DFT results

* Ni in fcc Cu: grain-boundary diffusion, Σ9 (221)[1-10] symmetric tilt: RPBE (remark: the same calculation in r2SCAN missed its lab check) relative stability of substitutional Ni (energy above the lowest-energy Ni state there) 0.00 eV, relative energy of the substitutional Ni–vacancy pair on Cu sites, referenced to the most stable Ni state there 0.57 eV, relative energy of the Ni interstitial or interstitialcy, referenced to the most stable Ni state there 0.85 eV
* Ni in fcc Ag: grain-boundary diffusion, Σ9 (221)[1-10] symmetric tilt: PBEsol (remark: the same calculation in r2SCAN missed its lab check) relative stability of substitutional Ni (energy above the lowest-energy Ni state there) 0.00 eV, relative energy of the Ni interstitial or interstitialcy, referenced to the most stable Ni state there 0.26 eV